Formula & Symmetry & Functional & Remark & Result \\
\hline
Ir5CaP2 & #71 & r2SCAN & - & crystal density 14.2 g/cc \\
CoHfSc & #12 & r2SCAN & - & D(E_F) 0.71 per eV per atom \\
Bi4Ba7O & #12 & r2SCAN+rVV10 & - & bulk modulus B_0 23 GPa \\
SnGaCu & #166 & r2SCAN & - & occupation n_5s per Sn atom 1.5; barycentre of the filled part of the Sn 5s band referenced to the Fermi energy -7.32 eV; occupation n_5p per Sn atom 2.6; barycentre of the filled part of the Sn 5p band referenced to the Fermi energy -3.65 eV \\
BiPd & #194 & r2SCAN & - & nearest-neighbour bond length d(Pd–Bi) 2.85 Å \\
CuRh2V & #59 & r2SCAN & - & ΔE_f -0.33 eV/atom \\
NiMgK2F6 & #123 & HSE06 & - & calculated band gap E_g 6.38 eV \\
Cu2Y6C & #14 & r2SCAN & - & total magnetic moment per atom 0.10 Bohr magnetons per atom \\
C8H10Cl2O2Ru & #2 & r2SCAN+rVV10 & - & CBM effective mass 4.40 mₑ \\
SnPd6Mn2 & #2 & r2SCAN & - & D(E_F) 0.36 per eV per atom \\
Zr6ON & #148 & r2SCAN & metallic, and in good metals electrons carry most of the heat & electronic thermal conductivity κ_e at 300 K estimated using the Wiedemann-Franz law 12 W/m·K; B/G 2.08; longitudinal acoustic velocity 5.87 km s⁻¹; transverse elastic wave velocity v_t 3.18 km s⁻¹; Debye-averaged speed of sound 3.55 km s⁻¹; Debye temperature θ_D 402 K; minimum lattice contribution to the thermal conductivity 0.99 W/m·K \\
BaTeSe & Imm2 & r2SCAN+rVV10 & - & D(E_F) 0.19 per eV per atom \\
Rh4Li8O11 & #1 & r2SCAN & - & mean atomic volume 9.2 Å³/atom \\
Sn2Pt3Mg2 & #160 & r2SCAN & elastically unstable & elastic stiffness constant C11 164 GPa; elastic stiffness constant C12 128 GPa; elastic stiffness constant C13 83.9 GPa; elastic stiffness constant C33 190 GPa; elastic stiffness constant C44 30.0 GPa; elastic stiffness constant C14 -34.8 GPa \\
Pt7CaSb2P2 & #139 & r2SCAN & metallic, and in good metals electrons carry most of the heat & B/G 2.84; longitudinal acoustic velocity 4.09 km s⁻¹; transverse elastic wave velocity v_t 2.00 km s⁻¹; Debye-averaged speed of sound 2.25 km s⁻¹; Debye temperature θ_D 252 K; minimum lattice contribution to the thermal conductivity 0.64 W/m·K \\
GaNiMg & #74 & r2SCAN & - & G 68.5 GPa; elastic modulus 171 GPa; Poisson ratio (ν) 0.24; crystal density 5.87 g/cc; modulus of hydrostatic compression 111 GPa; universal anisotropy factor A_U 0.22 \\